First-principles data

Task: estimate the r²SCAN+D3(BJ) result for YAl2B5N8 in P3m1.
Answer: density 2.917 g/cm³, mean distance to the nearest neighbour 1.649 Å, lattice constant a 2.733 Å, lattice constant c 27.20 Å and mean distance from the Y site to its 3 nearest neighbours 1.999 Å

Task: estimate the r2SCAN meta-GGA result for Ti3Pb in Pm-3m, #221 (remark: doubtful: two programs disagree under PBEsol).
Answer: reflectance at 589 nm 55.63 %, refractive index at 589 nm 3.092, extinction coefficient at 589 nm 3.337 and refractive index at 193 nm 1.589

Task: estimate the vdW-DF-C09 result for LiCd2GaS4 in I-42m.
Answer: volume 22.7 Å³/atom

Task: estimate the GGA-PBEsol result for AlB2-type vanadium diboride.
Answer: density of states within about 0.2 eV of the Fermi level 0.394 states/eV per atom, mean Fermi velocity 5.038 10⁵ m/s, shear modulus (Hill average) 255.5 GPa, Young's modulus (Hill average) 596.8 GPa, elastic constant C11 710.8 GPa and elastic constant C12 126.0 GPa
In experiments on it, the Young's modulus is 510 GPa.